2H-SiC (space group P63mc), starting from the wurtzite structure / MEAM (force field) / relative energy vs. the P63mc polymorph: 4.22 meV/atom